First-principles data

* scandium tantalate (space group C2/m, #12): BLYP calculated minimum direct energy gap 4.032 eV